DFT results

## SrPbO3 in Pm-3m
GGA-PBEsol results
bulk modulus B: 121 GPa